formula  space group  system  functional  100 × F$_{cubic}$/F$_{harmonic}$ at classical thermal displacements  percentage contribution of four-phonon processes to the scattering of heat-carrying phonons  percentage contribution of tunneling to thermal conductivity
AgCu2PSe4  I-42m  at 300 K  r2SCAN  24  29  24